r2SCAN meta-GGA gives Co2CrVSi2 (P-62m, #189) a theoretical energy band gap of 0.0 eV.
r2SCAN+U gives Cd2CuO3 (Immm, #71) a density of 7.73 g/cm3 and a signed distance to the hull of all other phases (positive above) of 103 meV atom⁻¹.
r2SCAN+rVV10 predicts that PmP2O6Br (Pbcm) (remark: 4f levels left out) has a theoretical minimum direct band gap of 4.55 eV.
r2SCAN meta-GGA predicts that MoIn2O6 (P4_1, #76) has a net magnetization of 0.0 μ_B/atom.
r2SCAN+rVV10 gives Sr4Bi6O19 (I23) a shear modulus μ of 34 GPa and a Young's modulus (Y) of 83 GPa.
r2SCAN meta-GGA gives AuGe2O6B (Pnna, #52) a net magnetization of 0.0 μ_B/atom.
r2SCAN+rVV10 predicts that ZrBi2O5 (P-1, #2) has a density of 8.86 g/cm3, a signed distance to the hull of all other phases (positive above) of 78 meV atom⁻¹ and a cohesive energy of the solid of 5.35 eV per atom.
r2SCAN+rVV10 predicts that Ca4GeSi4O14·5H2O (P1, #1) has a theoretical energy band gap of 4.6 eV.